Simulation summary

1. La2OS2 (P21/c): DFT-HSE06 theoretical bandgap 3.33 eV
2. Pd8InSb2 (C2/m), (51-1) surface: DFT-r2SCAN vacuum work function 4.75 eV
3. Ga1 In1 O3 (#73): DFT-r2SCAN net spin moment 0.00 μB per atom
4. ordered Hg0.25Zn0.75Te (#31): DFT-r2SCAN ε_∞ (r2SCAN) 8.61
5. (320) Be1 O2 Zn1 surface (#33): DFT-r2SCAN γ_surf 1.28 J m⁻²
6. (10-17) ilmenite-type cadmium titanate surface: DFT-r2SCAN γ_surf 0.90 J m⁻²
7. La3Ta2P2N4 (I4/mmm): DFT-r2SCAN G 78 GPa, Young modulus 196 GPa
8. Ba2 Bi2 O5 (#14), Fe at an interstitial site: r2SCAN, against HSE06's band edges defect donor level below the conduction band edge 0.27 eV, depth of the defect's deepest level from the nearer band edge 1.10 eV
9. Gd2Ge2O7 (gadolinium pyrogermanate) (#1): DFT-r2SCAN bulk elastic modulus 121 GPa
10. TaPd6Ag (P4/mmm), (112) surface: DFT-r2SCAN vacuum work function 4.86 eV
11. Eu1 Mn1 O4 Sr1 (#107): DFT-r2SCAN volume 12.8 A^3/atom
12. (105) N1 Ti1 Y2 surface (#71): DFT-r2SCAN vacuum work function 2.86 eV
13. Sr4Ti3O10 (I4/mmm), interstitial Cl: DFT-r2SCAN net cell magnetic moment change ΔM for one added Cl atom 1 μ_B
14. B1 Sb1 Si2 (#122): DFT-HSE06 theoretical bandgap 0.23 eV
15. Ge1 Pd1 Sr2 (#38): DFT-r2SCAN volume 29.0 A^3/atom
16. Mg1 Pd5 Sb1 (#123): DFT-r2SCAN volume 16.8 A^3/atom
17. (012) Ge4 Ni3 Pt1 surface (#11), treated as non-magnetic: DFT-r2SCAN vacuum work function 4.78 eV
18. Ru2 Sb1 Sc1 (#225): DFT-r2SCAN bulk elastic modulus 198 GPa
19. zinc silicate phase II, Rh substitutional on Si: r2SCAN, against HSE06's band edges defect donor level below the conduction band edge 2.73 eV, acceptor ionization energy ΔE_A from the valence band edge 3.32 eV, depth of the defect's deepest level from the nearer band edge 2.01 eV
20. Ruddlesden-Popper Ba2ZrO4 (I4/mmm): DFT-HSE06 theoretical direct gap E_g^dir 4.78 eV, theoretical SOC-corrected band gap 4.60 eV
21. Cu2 K1 S3 (#63): HSEsol formation energy per atom -0.51 eV atom⁻¹
22. Cd1 S3 Zn2 (#36): DFT-HSE06 theoretical bandgap 2.91 eV
23. Li5 Ni3 O10 Sn2 (#1): r2SCAN+U (remark: the crystal is unstable) decomposition energy per O2 released 0.73 eV per molecule
24. Al1 C3 La3 (#51): r2SCAN+rVV10 calculated density 5.24 g/cm³, energy above the lowest-energy combination of other phases -9 meV atom⁻¹, crystal binding energy relative to isolated atoms 6.03 eV atom⁻¹, DOS at E_F 0.48 per eV per atom